| crystal | space group | functional | result |
|---|---|---|---|
| NiPt<sub>3</sub> | I4/mmm | r2SCAN meta-GGA | magnitude of the Ni spin magnetic moment with spin-orbit coupling 0.96 μB; magnitude of the Pt spin magnetic moment with spin-orbit coupling 0.31 μB; total spin magnetic moment with spin-orbit coupling 1.80 μB per formula unit |
| MgNiAl<sub>4</sub> | Cmcm | r2SCAN meta-GGA | real part of the dielectric function at 633 nm -13; imaginary part of the dielectric function at 633 nm 30 |
| La<sub>15</sub>GdO<sub>24</sub> | C2 | r2SCAN shifted to the HSE06 gap | refractive index in the long-wavelength limit 1.94; high-frequency dielectric constant 3.78; RI at 589 nm 1.98; long-wavelength refractive-index anisotropy 0.002; Δn at 589 nm 0.002; constringence 37 |
| ordered LaIn<sub>0.75</sub>Ga<sub>0.25</sub> | P4/mmm | r2SCAN meta-GGA | avg. Bader charge (La) 1.19 e; avg. Bader charge (In) -1.17 e; avg. Bader charge (Ga) -1.26 e |
| Cu<sub>2</sub>Au<sub>3</sub>Zn<sub>2</sub> | C2/m | r2SCAN meta-GGA | ρλ product along the least favorable axis 12.4 ×10⁻¹⁶ Ω m² |
| CaSc<sub>2</sub>Mg | P4mm | r2SCAN meta-GGA | ρλ product along the least favorable axis 33.0 ×10⁻¹⁶ Ω m²; spin polarization of the current -15 % |
| CaSO3 | P21/m | r2SCAN meta-GGA | splitting of the top two valence bands 0.04 eV |
| La<sub>2</sub>Ru<sub>3</sub>PtGe<sub>4</sub> | P-4m2 | r2SCAN meta-GGA | reflectivity (450 nm) 39 %; reflectivity (550 nm) 47 %; reflectivity (633 nm) 45 %; reflectivity (650 nm) 44 % |